## free-standing brookite TiO2(100) slab with 6 cation layers, indexing cell: 9.2 × 5.4 × 5.1 Å, surface substitution: O → 2 F, count on each face: 1 per 28 Å² cell
PBEsol on r2SCAN+rVV10 geometries results
remark: not checked against measurements; these methods wrongly put other TiO2 phases below rutile
energy relative to the bulk rutile (P42/mnm) phase and free HF and H2O at 0 K: -9.8 meV per cation
relative energy of the corresponding bulk phase (bulk rutile, P42/mnm, taken as zero): -41.9 meV per cation